Calculated properties

Li₂AuSn (F4̄3m) / derived from the RPA on formation and cohesion (on PBEsol's orbitals) / formation energy per Li atom by the RPA -1.07 eV
Li₂Ga (Cmcm) / derived from the RPA on formation and cohesion (on PBEsol's orbitals) / formation energy per Li atom by the RPA -0.46 eV
Li₉Sn₂Si (P3̄m1) / derived from the RPA on formation and cohesion (on PBEsol's orbitals) / formation energy per Li atom by the RPA -0.49 eV
Li₅Ge (P3̄m1) / derived from the RPA on formation and cohesion (on PBEsol's orbitals) / formation energy per Li atom by the RPA -0.30 eV